- orthorhombic CS2 (space group Cmce), under 2 GPa: HSE06+D3 calculated energy gap 3.61 eV
- trigonal lanthanum zirconium niobium oxide (LaZrNbO6) (space group P-31c): HSE06 hybrid DFT (remark: doubtful) directional harmonic mean hole mass ⟨1/m_h*⟩⁻¹ 1.780 mₑ
- tetragonal HfSi5N8 (space group I-4), +3% (001) biaxial strain: GGA-PBEsol strain energy 15.68 meV per atom, mean in-plane stress (negative in compression) 8.342 GPa
- monoclinic bismuth oxide (BiO2) (space group C2/c), -3% (100) biaxial strain: HSE06 hybrid DFT calculated energy gap 2.66 eV [expt.: unstrained BiO2 (monoclinic, C2/c): optical gap 2.0 eV (powder, UV-Vis diffuse reflectance)]
- hexagonal ordered Ba0.5Sr0.5Si2 (space group P6/mmm): PET-OMat-S (machine-learned potential) lowest q = 0 optical phonon frequency ν_opt (minus sign if imaginary) -84.43 1/cm
- orthorhombic Fe-Pt-Co compound FePtCo14 (space group Amm2): EAM (force field) (remark: without LO-TO splitting) highest optical phonon frequency at Γ 311 1/cm
- triclinic ordered Mg1.5Zn0.5PbS2Se (space group P1), -1.5% (001) biaxial strain: HSE06 hybrid DFT a 6.357 angstrom, length of lattice vector b 7.345 angstrom, lattice parameter c 7.663 angstrom, calculated density 4.430 g/cc, average nearest-neighbour interatomic distance 2.491 angstrom, shortest Mg nearest-neighbour distance 2.406 angstrom
- orthorhombic Cu2HgSiSe2Te2 (space group Aem2): GGA-PBEsol configurational energy (Fmm2 ordering taken as zero) 24.69 meV per atom
- monoclinic BiSb3Te6 (space group C2/c): MACE-MPA-0 (machine-learned potential) E_form -0.05 eV/atom
- Mg2CdY3Cu3 (space group Amm2): HSE06 hybrid DFT D(E) averaged from about 0.2 eV below to about 0.2 eV above E_F 0.638 states/eV per atom
- orthorhombic C10H6As4O4 (space group Fmmm): SCAN+rVV10 D(E) averaged from about 0.4 eV below to about 0.4 eV above E_F 0.065 states/eV per atom
- orthorhombic ordered Ga0.5Al0.5P0.625As0.375 (space group Pmm2), under 8 GPa: M11-L threshold energy for strong absorption (10 per micrometer) 3.301 eV, reflectance R at λ = 589 nm 27.39 %, index of refraction at 589 nm 3.196, extinction coefficient at 589 nm 0.008, index of refraction at 193 nm 1.871